Calculated properties

Crystal, Space group, System, lab value, Functional, Result
Mo₂WTaGe₄Si₄, "Imm2, No. 44", pressurized to 20 GPa, -, DFT (PBE), lattice parameter along the a axis 4.517 Å; b-axis lattice constant 9.037 Å; c-axis length 7.935 Å; mass density 9.838 g/cc; mean NN distance 2.597 Å; shortest Ge–neighbor distance in the first coordination shell 2.597 Å
TiS, P63/mmc, -, "formation enthalpy = -65 kcal/mol, or -1.41 eV/atom (298 K)", PET-OMat-S (machine-learned potential), E_form -1.45 eV/atom
HfBa₃O₅, "I4/mcm, No. 140", -, -, SevenNet-l3i5 (machine-learned potential), elastic stiffness c44 33.36 GPa; Poisson's ratio νH in the Hill approximation 0.284; longitudinal sound speed in the polycrystalline material 3.877 km/s; polycrystalline shear wave velocity 2.129 km/s; Debye temperature derived from elastic moduli 262.6 K
CdBe₃S₂Te₂, "R3m, No. 160", -, -, DFT (PBE), mass density 4.449 g/cc; mean NN distance 2.323 Å; lattice parameter along the a axis 3.918 Å; c-axis length 38.64 Å; avg. NN distance at the Cd site (4 neighbors) 2.516 Å